r²SCAN run on Li3Ag2F4 (P-3m1), (01-12) surface finished: work function φ = 4.91 eV
r²SCAN run on WRe (P4/nmm, tetragonal), (102)-oriented surface finished: work function φ = 4.98 eV
r²SCAN+rVV10 run on PdSnSe (Pca2_1, orthorhombic), (010)-oriented surface finished: work function φ = 5.54 eV
r²SCAN run on CaIn4Pb4 (I4/mmm, tetragonal), (001)-oriented surface finished: work function φ = 3.75 eV
r²SCAN run on TaW2Si6 (I4/mmm), (102) surface finished: work function φ = 4.97 eV
PBEsol run on CaCo2Si2 (I4/mmm, tetragonal), (105)-oriented surface, no spin finished: work function φ = 3.37 eV
r²SCAN run on θ-Ni2Si (P63/mmc), (10-12) surface, no spin finished: work function φ = 4.97 eV [observed: Ni2Si (Pnma): work function = 4.94 eV]
r²SCAN run on D022 TaNi3 (I4/mmm), (111) surface, no spin finished: work function φ = 4.48 eV
r²SCAN run on Ca3ZnO (Pm-3m), (110) surface finished: work function φ = 2.66 eV
r²SCAN+rVV10 run on Sn3AsTe2 (P-3m1, trigonal), (01-12)-oriented surface finished: work function φ = 4.54 eV
r²SCAN run on Ni3Ge (P6_3/mmc, hexagonal), (10-10)-oriented surface, no spin finished: work function φ = 4.82 eV
r²SCAN run on RhSn (Pnma, orthorhombic), (101)-oriented surface finished: work function φ = 4.51 eV
r²SCAN run on ScSbTe (P4/nmm), (101) surface finished: work function φ = 4.90 eV
PBEsol run on YCuZn4 (P-6m2), (11-22) surface finished: work function φ = 4.09 eV
r²SCAN run on W3Ge (Pm-3n, cubic), (111)-oriented surface finished: work function φ = 4.29 eV
r²SCAN run on SrGe8 (P-3m1, trigonal), (01-11)-oriented surface finished: work function φ = 4.50 eV